Calculated properties

crystal & space group & system & functional & remark & result \\
\hline
Ba5Sb2OSe & P4/mmm & electrons & r²SCAN+SOC & The undoped crystal's own electrons and holes change the coefficient by 10 μV/K or more up to 10¹⁸ per cm³ at 900 K, and the second set's often at heavier doping and lower temperature too. Those values hang on the gap, and on giving electrons and holes the same relaxation time. r2SCAN usually makes a gap too narrow. HSE06 gives these bands a gap of 0.94 eV & Seebeck coefficient at 900 K and a carrier concentration of 1e+18 cm⁻³ -392 μV K⁻¹; Seebeck coefficient at 900 K and a carrier concentration of 1e+19 cm⁻³ -331 μV K⁻¹; Seebeck coefficient at 900 K and a carrier concentration of 1e+20 cm⁻³ -174 μV K⁻¹; Seebeck coefficient at 900 K and a carrier concentration of 1e+21 cm⁻³ -107 μV K⁻¹ \\
β-GeS2 & P21/c & holes & HSE06 & - & Seebeck coefficient at 900 K and a carrier concentration of 1e+18 cm⁻³ 742 μV K⁻¹; Seebeck coefficient at 900 K and a carrier concentration of 1e+19 cm⁻³ 543 μV K⁻¹; Seebeck coefficient at 900 K and a carrier concentration of 1e+20 cm⁻³ 345 μV K⁻¹; Seebeck coefficient at 900 K and a carrier concentration of 1e+21 cm⁻³ 150 μV K⁻¹ \\
SrHg₂Sn₂ & C2/m, no. 12 & p-type transport & r²SCAN+SOC & The undoped crystal's own electrons and holes change the coefficient by 10 μV/K or more up to 10²¹ per cm³ at 300 K, up to 10²¹ at 600 K and up to 10²¹ at 900 K, and the second set's often at heavier doping and lower temperature too. Those values, of which some even have their sign reversed, hang on the overlap, and on giving electrons and holes the same relaxation time. r2SCAN can close a real gap & Seebeck coefficient at 900 K and a carrier concentration of 1e+18 cm⁻³ -11 μV K⁻¹; Seebeck coefficient at 900 K and a carrier concentration of 1e+19 cm⁻³ -11 μV K⁻¹; Seebeck coefficient at 900 K and a carrier concentration of 1e+20 cm⁻³ -11 μV K⁻¹; Seebeck coefficient at 900 K and a carrier concentration of 1e+21 cm⁻³ -7 μV K⁻¹ \\
InAsSe & Pnma, no. 62 & p-type transport & HSE06+SOC & - & Seebeck coefficient at 900 K and a carrier concentration of 1e+18 cm⁻³ 677 μV K⁻¹; Seebeck coefficient at 900 K and a carrier concentration of 1e+19 cm⁻³ 488 μV K⁻¹; Seebeck coefficient at 900 K and a carrier concentration of 1e+20 cm⁻³ 293 μV K⁻¹; Seebeck coefficient at 900 K and a carrier concentration of 1e+21 cm⁻³ 111 μV K⁻¹ \\
Al11O15N & P1 & electrons & r²SCAN+SOC & - & Seebeck coefficient at 900 K and a carrier concentration of 1e+18 cm⁻³ -518 μV K⁻¹; Seebeck coefficient at 900 K and a carrier concentration of 1e+19 cm⁻³ -322 μV K⁻¹; Seebeck coefficient at 900 K and a carrier concentration of 1e+20 cm⁻³ -143 μV K⁻¹ \\
BiAl₂S₄ & P4/nnc, no. 126 & electron carriers & HSE06+SOC & - & Seebeck coefficient at 900 K and a carrier concentration of 1e+18 cm⁻³ -699 μV K⁻¹; Seebeck coefficient at 900 K and a carrier concentration of 1e+19 cm⁻³ -501 μV K⁻¹; Seebeck coefficient at 900 K and a carrier concentration of 1e+20 cm⁻³ -301 μV K⁻¹; Seebeck coefficient at 900 K and a carrier concentration of 1e+21 cm⁻³ -93 μV K⁻¹ \\
BaMgSiS₄ & P2₁/m, no. 11 & p-type transport & HSE06+SOC & - & Seebeck coefficient at 900 K and a carrier concentration of 1e+18 cm⁻³ 714 μV K⁻¹; Seebeck coefficient at 900 K and a carrier concentration of 1e+19 cm⁻³ 515 μV K⁻¹; Seebeck coefficient at 900 K and a carrier concentration of 1e+20 cm⁻³ 317 μV K⁻¹; Seebeck coefficient at 900 K and a carrier concentration of 1e+21 cm⁻³ 115 μV K⁻¹ \\
ordered Ge₀.₅Si₀.₅O₂ & I4̄, no. 82 & electron carriers & HSE06+SOC & - & Seebeck coefficient at 900 K and a carrier concentration of 1e+18 cm⁻³ -554 μV K⁻¹; Seebeck coefficient at 900 K and a carrier concentration of 1e+19 cm⁻³ -357 μV K⁻¹; Seebeck coefficient at 900 K and a carrier concentration of 1e+20 cm⁻³ -172 μV K⁻¹ \\
Ba2YScS5 & Cmc21 & holes & HSE06+SOC & - & Seebeck coefficient at 900 K and a carrier concentration of 1e+18 cm⁻³ 650 μV K⁻¹; Seebeck coefficient at 900 K and a carrier concentration of 1e+19 cm⁻³ 452 μV K⁻¹; Seebeck coefficient at 900 K and a carrier concentration of 1e+20 cm⁻³ 261 μV K⁻¹; Seebeck coefficient at 900 K and a carrier concentration of 1e+21 cm⁻³ 106 μV K⁻¹ \\
LaAsTe & Pnma, no. 62 & electron carriers & r²SCAN+SOC & The undoped crystal's own electrons and holes change the coefficient by 10 μV/K or more up to 10¹⁸ per cm³ at 300 K, up to 10¹⁹ at 600 K and up to 10²⁰ at 900 K, and the second set's often at heavier doping and lower temperature too. Those values hang on the gap, and on giving electrons and holes the same relaxation time. r2SCAN usually makes a gap too narrow. HSE06 gives these bands a gap of 0.39 eV & Seebeck coefficient at 900 K and a carrier concentration of 1e+18 cm⁻³ -10 μV K⁻¹; Seebeck coefficient at 900 K and a carrier concentration of 1e+19 cm⁻³ -52 μV K⁻¹; Seebeck coefficient at 900 K and a carrier concentration of 1e+20 cm⁻³ -173 μV K⁻¹; Seebeck coefficient at 900 K and a carrier concentration of 1e+21 cm⁻³ -85 μV K⁻¹ \\
NaAu(IO₃)₄ & P1, no. 1 & electron carriers & r²SCAN+SOC & - & Seebeck coefficient at 900 K and a carrier concentration of 1e+18 cm⁻³ -763 μV K⁻¹; Seebeck coefficient at 900 K and a carrier concentration of 1e+19 cm⁻³ -565 μV K⁻¹; Seebeck coefficient at 900 K and a carrier concentration of 1e+20 cm⁻³ -366 μV K⁻¹; Seebeck coefficient at 900 K and a carrier concentration of 1e+21 cm⁻³ -157 μV K⁻¹ \\
La2Ti2O7 & P21 & holes & r²SCAN+SOC & The holes are so heavy that they may hop rather than move in bands, which the calculation assumes & Seebeck coefficient at 900 K and a carrier concentration of 1e+18 cm⁻³ 818 μV K⁻¹; Seebeck coefficient at 900 K and a carrier concentration of 1e+19 cm⁻³ 619 μV K⁻¹; Seebeck coefficient at 900 K and a carrier concentration of 1e+20 cm⁻³ 421 μV K⁻¹; Seebeck coefficient at 900 K and a carrier concentration of 1e+21 cm⁻³ 224 μV K⁻¹ \\
AgScTe₂ & P3̄m1, no. 164 & electron carriers & HSE06+SOC & - & Seebeck coefficient at 900 K and a carrier concentration of 1e+18 cm⁻³ 27 μV K⁻¹; Seebeck coefficient at 900 K and a carrier concentration of 1e+19 cm⁻³ -380 μV K⁻¹; Seebeck coefficient at 900 K and a carrier concentration of 1e+20 cm⁻³ -318 μV K⁻¹; Seebeck coefficient at 900 K and a carrier concentration of 1e+21 cm⁻³ -146 μV K⁻¹ \\
SnO & Pbcm & electrons & HSE06+SOC & - & Seebeck coefficient at 900 K and a carrier concentration of 1e+18 cm⁻³ -664 μV K⁻¹; Seebeck coefficient at 900 K and a carrier concentration of 1e+19 cm⁻³ -466 μV K⁻¹; Seebeck coefficient at 900 K and a carrier concentration of 1e+20 cm⁻³ -273 μV K⁻¹; Seebeck coefficient at 900 K and a carrier concentration of 1e+21 cm⁻³ -108 μV K⁻¹ \\
BiTeO4 & C2 & electrons & r²SCAN+SOC & - & Seebeck coefficient at 900 K and a carrier concentration of 1e+18 cm⁻³ -700 μV K⁻¹; Seebeck coefficient at 900 K and a carrier concentration of 1e+19 cm⁻³ -502 μV K⁻¹; Seebeck coefficient at 900 K and a carrier concentration of 1e+20 cm⁻³ -308 μV K⁻¹; Seebeck coefficient at 900 K and a carrier concentration of 1e+21 cm⁻³ -131 μV K⁻¹ \\
BaYAuSe₃ & Cmcm, no. 63 & p-type transport & HSE06+SOC & - & Seebeck coefficient at 900 K and a carrier concentration of 1e+18 cm⁻³ 610 μV K⁻¹; Seebeck coefficient at 900 K and a carrier concentration of 1e+19 cm⁻³ 414 μV K⁻¹; Seebeck coefficient at 900 K and a carrier concentration of 1e+20 cm⁻³ 232 μV K⁻¹; Seebeck coefficient at 900 K and a carrier concentration of 1e+21 cm⁻³ 96 μV K⁻¹ \\
CuH & P6₃mc, no. 186 & p-type transport & r²SCAN+SOC & The undoped crystal's own electrons and holes change the coefficient by 10 μV/K or more up to 10¹⁸ per cm³ at 600 K and up to 10¹⁹ at 900 K, and the second set's often at heavier doping and lower temperature too. Those values hang on the gap, and on giving electrons and holes the same relaxation time. r2SCAN usually makes a gap too narrow. HSE06 gives these bands a gap of 1.46 eV & Seebeck coefficient at 900 K and a carrier concentration of 1e+18 cm⁻³ 90 μV K⁻¹; Seebeck coefficient at 900 K and a carrier concentration of 1e+19 cm⁻³ 470 μV K⁻¹; Seebeck coefficient at 900 K and a carrier concentration of 1e+20 cm⁻³ 334 μV K⁻¹; Seebeck coefficient at 900 K and a carrier concentration of 1e+21 cm⁻³ 162 μV K⁻¹ \\
CaScO(AsO₄) & C2/c, no. 15 & electron carriers & HSE06+SOC & - & Seebeck coefficient at 900 K and a carrier concentration of 1e+18 cm⁻³ -546 μV K⁻¹; Seebeck coefficient at 900 K and a carrier concentration of 1e+19 cm⁻³ -350 μV K⁻¹; Seebeck coefficient at 900 K and a carrier concentration of 1e+20 cm⁻³ -166 μV K⁻¹ \\
Cu₂MgSnTe₄ & I4̄, no. 82 & p-type transport & r²SCAN+SOC & The undoped crystal's own electrons and holes change the coefficient by 10 μV/K or more up to 10¹⁹ per cm³ at 300 K, up to 10²⁰ at 600 K and up to 10²⁰ at 900 K, and the second set's often at heavier doping and lower temperature too. Those values, of which some even have their sign reversed, hang on the gap, and on giving electrons and holes the same relaxation time. r2SCAN usually makes a gap too narrow. HSE06 gives these bands a gap of 0.54 eV & Seebeck coefficient at 900 K and a carrier concentration of 1e+18 cm⁻³ -38 μV K⁻¹; Seebeck coefficient at 900 K and a carrier concentration of 1e+19 cm⁻³ -16 μV K⁻¹; Seebeck coefficient at 900 K and a carrier concentration of 1e+20 cm⁻³ 140 μV K⁻¹; Seebeck coefficient at 900 K and a carrier concentration of 1e+21 cm⁻³ 105 μV K⁻¹ \\
BiRhSe & P213 & electrons & HSE06+SOC & - & Seebeck coefficient at 900 K and a carrier concentration of 1e+18 cm⁻³ 104 μV K⁻¹; Seebeck coefficient at 900 K and a carrier concentration of 1e+19 cm⁻³ -81 μV K⁻¹; Seebeck coefficient at 900 K and a carrier concentration of 1e+20 cm⁻³ -340 μV K⁻¹; Seebeck coefficient at 900 K and a carrier concentration of 1e+21 cm⁻³ -169 μV K⁻¹ \\
InOF & Fddd, no. 70 & electron carriers & r²SCAN+SOC & - & Seebeck coefficient at 900 K and a carrier concentration of 1e+18 cm⁻³ -467 μV K⁻¹; Seebeck coefficient at 900 K and a carrier concentration of 1e+19 cm⁻³ -273 μV K⁻¹; Seebeck coefficient at 900 K and a carrier concentration of 1e+20 cm⁻³ -108 μV K⁻¹ \\
AgCuIn₂S₄ & I4̄2m, no. 121 & electron carriers & HSE06+SOC & - & Seebeck coefficient at 900 K and a carrier concentration of 1e+18 cm⁻³ -402 μV K⁻¹; Seebeck coefficient at 900 K and a carrier concentration of 1e+19 cm⁻³ -215 μV K⁻¹; Seebeck coefficient at 900 K and a carrier concentration of 1e+20 cm⁻³ -80 μV K⁻¹ \\
Hf₃GeO₈ & I4̄2m, no. 121 & electron carriers & HSE06+SOC & - & Seebeck coefficient at 900 K and a carrier concentration of 1e+18 cm⁻³ -818 μV K⁻¹; Seebeck coefficient at 900 K and a carrier concentration of 1e+19 cm⁻³ -620 μV K⁻¹; Seebeck coefficient at 900 K and a carrier concentration of 1e+20 cm⁻³ -422 μV K⁻¹; Seebeck coefficient at 900 K and a carrier concentration of 1e+21 cm⁻³ -227 μV K⁻¹ \\
BaMgF4 & Cmcm & electrons & r²SCAN+SOC & - & Seebeck coefficient at 900 K and a carrier concentration of 1e+18 cm⁻³ -551 μV K⁻¹; Seebeck coefficient at 900 K and a carrier concentration of 1e+19 cm⁻³ -354 μV K⁻¹; Seebeck coefficient at 900 K and a carrier concentration of 1e+20 cm⁻³ -169 μV K⁻¹ \\
PrCuPb & P6₃/mmc, no. 194 & p-type transport & r²SCAN+SOC & The undoped crystal's own electrons and holes change the coefficient by 10 μV/K or more up to 10²¹ per cm³ at 300 K, up to 10²¹ at 600 K and up to 10²¹ at 900 K, and the second set's often at heavier doping and lower temperature too. Those values, of which some even have their sign reversed, hang on the overlap, and on giving electrons and holes the same relaxation time. r2SCAN can close a real gap. In the DFT code and without spin-orbit coupling, HSE06 gives these bands no gap & Seebeck coefficient at 900 K and a carrier concentration of 1e+18 cm⁻³ -22 μV K⁻¹; Seebeck coefficient at 900 K and a carrier concentration of 1e+19 cm⁻³ -22 μV K⁻¹; Seebeck coefficient at 900 K and a carrier concentration of 1e+20 cm⁻³ -22 μV K⁻¹; Seebeck coefficient at 900 K and a carrier concentration of 1e+21 cm⁻³ -14 μV K⁻¹ \\
La3WO6(BO3) & P63 & electrons & HSE06+SOC & - & Seebeck coefficient at 900 K and a carrier concentration of 1e+18 cm⁻³ -756 μV K⁻¹; Seebeck coefficient at 900 K and a carrier concentration of 1e+19 cm⁻³ -557 μV K⁻¹; Seebeck coefficient at 900 K and a carrier concentration of 1e+20 cm⁻³ -358 μV K⁻¹; Seebeck coefficient at 900 K and a carrier concentration of 1e+21 cm⁻³ -158 μV K⁻¹ \\
ordered Ba₀.₈Sr₀.₂F₂ & I4/m, no. 87 & p-type transport & r²SCAN+SOC & The holes are so heavy that they may hop rather than move in bands, which the calculation assumes & Seebeck coefficient at 900 K and a carrier concentration of 1e+18 cm⁻³ 932 μV K⁻¹; Seebeck coefficient at 900 K and a carrier concentration of 1e+19 cm⁻³ 734 μV K⁻¹; Seebeck coefficient at 900 K and a carrier concentration of 1e+20 cm⁻³ 536 μV K⁻¹; Seebeck coefficient at 900 K and a carrier concentration of 1e+21 cm⁻³ 338 μV K⁻¹ \\
Ag2HgSiTe3Se & Cm & electrons & HSE06+SOC & - & Seebeck coefficient at 900 K and a carrier concentration of 1e+18 cm⁻³ -512 μV K⁻¹; Seebeck coefficient at 900 K and a carrier concentration of 1e+19 cm⁻³ -341 μV K⁻¹; Seebeck coefficient at 900 K and a carrier concentration of 1e+20 cm⁻³ -182 μV K⁻¹ \\
molybdite (MoO₃) & - & electron carriers & HSE06+SOC & - & Seebeck coefficient at 900 K and a carrier concentration of 1e+18 cm⁻³ -730 μV K⁻¹; Seebeck coefficient at 900 K and a carrier concentration of 1e+19 cm⁻³ -532 μV K⁻¹; Seebeck coefficient at 900 K and a carrier concentration of 1e+20 cm⁻³ -335 μV K⁻¹; Seebeck coefficient at 900 K and a carrier concentration of 1e+21 cm⁻³ -148 μV K⁻¹ \\
Sr2Al2SiO7 & P21 & electrons & HSE06+SOC & - & Seebeck coefficient at 900 K and a carrier concentration of 1e+18 cm⁻³ -530 μV K⁻¹; Seebeck coefficient at 900 K and a carrier concentration of 1e+19 cm⁻³ -334 μV K⁻¹; Seebeck coefficient at 900 K and a carrier concentration of 1e+20 cm⁻³ -153 μV K⁻¹ \\
TlErS2 & R-3m & holes & HSE06 & - & Seebeck coefficient at 900 K and a carrier concentration of 1e+18 cm⁻³ 517 μV K⁻¹; Seebeck coefficient at 900 K and a carrier concentration of 1e+19 cm⁻³ 321 μV K⁻¹; Seebeck coefficient at 900 K and a carrier concentration of 1e+20 cm⁻³ 145 μV K⁻¹ \\
La₅O₂NS₄ & C2/m, no. 12 & p-type transport & HSE06+SOC & - & Seebeck coefficient at 900 K and a carrier concentration of 1e+18 cm⁻³ 660 μV K⁻¹; Seebeck coefficient at 900 K and a carrier concentration of 1e+19 cm⁻³ 461 μV K⁻¹; Seebeck coefficient at 900 K and a carrier concentration of 1e+20 cm⁻³ 260 μV K⁻¹; Seebeck coefficient at 900 K and a carrier concentration of 1e+21 cm⁻³ 44 μV K⁻¹ \\